LiCaBi in Pnma, (100) surface, 11.5 Å film / GGA-PBEsol (remark: doubtful: the cell's symmetry or starting geometry may have kept it from a lower structure) / electron affinity χ: 2.96 eV
Zn$_2$BiSbO$_6$ in R-3, neutral zinc-on-antimony antisite defect, 40-site supercell, all Δμ = 0 relative to the elemental phases / r²SCAN+D3(BJ)-ATM / formation enthalpy: 4.00 eV
(010)-oriented MgHg$_2$Te$_3$ surface in Imm2, slab thickness = 13.8 Å / HSEsol / ionization potential: 5.77 eV
(110)-oriented MgLa$_3$Y$_2$ surface in P4/mmm, slab thickness = 10.3 Å / BLYP / vacuum work function: 1.78 eV
(010)-oriented InAl$_2$N$_3$ surface in Cc, slab thickness = 14.6 Å / HSE06 hybrid DFT / ionization potential: 5.83 eV
GaAl$_3$P$_2$Sb$_2$ in Cm / AM05 (remark: doubtful: it includes the strain energy of another functional's geometry) / formation energy from the elements: -0.25 eV/atom
OsOCl2 in Immm, sheet, 2 layers / rev-vdW-DF2 (remark: doubtful) / vacuum work function: 5.11 eV
Hf$_5$Nb$_3$CN$_7$ in Pm, neutral missing niobium atom (site 3 of 3), cell size N$_{atoms}$ = 32 / HSE06 hybrid DFT / electronic density of states near the Fermi level (within about 0.4 eV): 0.229 states/eV per atom
Cu$_7$Al$_6$ in R-3m, copper-site silver (12-fold site), substitution level 1/28 / SOGGA (remark: doubtful) / electronic density of states near the Fermi level (within about 0.4 eV): 0.302 states/eV per atom
WMo$_4$Al in P-1 / r2SCAN meta-GGA / bulk modulus K: 243 GPa
fluorite-type cobalt disilicide in Fm-3m / r2SCAN meta-GGA / a-axis lattice constant: 5.313 angstrom / mass density: 5.098 g cm⁻³ / average nearest-neighbor distance: 2.300 angstrom / mean Si–neighbor distance (4 nearest neighbors): 2.300 angstrom; vs measured: a = 5.365 Å (fluorite, 298 K), density 4.94 g/cm³ (fluorite, pycnometry)
HfWTi$_3$C$_5$ in R3m, neutral titanium-on-tungsten antisite defect, 40-site supercell, all Δμ = 0 relative to the elemental phases / TM (remark: doubtful: it includes the strain energy of another functional's geometry) / formation enthalpy: -2.09 eV
Ba2CaMgPt4Ga4 in C2/m / GAM / electronic density of states near the Fermi level (within about 0.4 eV): 0.506 states/eV per atom
MgPbSnSe$_3$ in P3m1 / HSE06 hybrid DFT / formation energy from the elements: -0.76 eV/atom
WMo$_2$Cr in F-43m, chromium-site antimony, substitution level 1/8 / r2SCAN meta-GGA / a-axis lattice constant: 6.216 angstrom / average nearest-neighbor distance at the 8-coordinate dopant site: 2.780 angstrom / relative change in volume per atom: 1.688 %
Fe$_{14}$CoNi in I4/mmm / PBEsol+DMFT / largest paramagnetic-state d-shell local moment at long times: 1.840 μ_B / max. instantaneous d moment: 2.372 μ_B
wolframite-type indium vanadate, oxygen-site arsenic (2-fold site), substitution level 1/16 / MS-PBEl / net μ$_{spin}$ per cell: 1 μ_B / highest spin moment of any atom: 0.957 μ_B
Y$_3$Fe$_4$Si$_4$ in I-43m, neutral yttrium-on-iron antisite defect, 33-site supercell, all Δμ = 0 relative to the elemental phases / HSE06 hybrid DFT (remark: doubtful: it includes the strain energy of another functional's geometry) / formation enthalpy: 1.82 eV
La$_6$CO$_5$ in C2/m / GGA-PBEsol / electronic density of states near the Fermi level (within about 0.4 eV): 0.379 states/eV per atom / Hill-averaged shear modulus G$_H$: 66.21 GPa / VRH Young's modulus: 169.9 GPa / isotropic Poisson ratio (VRH): 0.283 / longitudinal acoustic velocity (polycrystalline average): 5.416 km s⁻¹ / polycrystalline transverse sound velocity: 2.978 km s⁻¹
RhZn$_2$Ga in P4/mmm, neutral missing gallium atom, cell size N$_{atoms}$ = 32 / r2SCAN meta-GGA / average outward movement of the atoms coordinating the defect site: -0.039 angstrom / max. displacement of host atoms: 0.122 angstrom
LuTi$_7$Co$_8$ in Cmmm, pair arrangement: intermediate / r2SCAN meta-GGA / electronic density of states near the Fermi level (within about 0.4 eV): 0.562 states/eV per atom / DOS spin polarization near E$_F$: 58.36 % / net μ$_{spin}$ per cell: 13.1 μ_B / highest spin moment of any atom: 1.430 μ_B / binding energy E$_b$ of the defect pair (negative for attraction): -0.066 eV
GST124 in R3m / HISS+SOC / calculated HOMO-LUMO gap: 0.000 eV
TiTa6Nb2 in P-3m1, (11-20) surface, 6.9 Å film / HSEsol / electronic density of states near the Fermi level (within about 0.2 eV): 0.953 states/eV per atom
Y$_2$ScAlO$_6$ in R-3, scandium-site lead, substitution level 1/4 / GGA-PBEsol / net μ$_{spin}$ per cell: 1 μ_B / highest spin moment of any atom: 0.154 μ_B